Simulation summary

Q: What does DD-r2SCANH give for BeAl2O4 (beryllium aluminate) [#227]?
A: The excess of the least direct gap over the band gap by DD-r2SCANH is 0.00 eV.

Task: estimate the DD-r2SCANH with spin-orbit coupling result for TiGaLiGeO6 [#1].
Answer: excess of the least direct gap over the band gap by DD-r2SCANH 0.29 eV

Q: What does DD-r2SCANH with spin-orbit coupling give for SbOCl2 [#70]?
A: The excess of the least direct gap over the band gap by DD-r2SCANH is 0.17 eV.

Task: estimate the DD-r2SCANH with spin-orbit coupling result for CuTlSe4 [#33].
Answer: excess of the least direct gap over the band gap by DD-r2SCANH 0.01 eV

Task: estimate the DD-r2SCANH result for Sc2O3 (scandia) [#12].
Answer: excess of the least direct gap over the band gap by DD-r2SCANH 0.18 eV

Task: estimate the DD-r2SCANH with spin-orbit coupling result for NaGeB3 [#58].
Answer: excess of the least direct gap over the band gap by DD-r2SCANH 0.12 eV

Q: What does DD-r2SCANH with spin-orbit coupling give for Mo3TiCs2O12 [#150]?
A: The excess of the least direct gap over the band gap by DD-r2SCANH is 0.00 eV.

Task: estimate the DD-r2SCANH with spin-orbit coupling result for Ga2TlKTe3 [#12].
Answer: excess of the least direct gap over the band gap by DD-r2SCANH 0.19 eV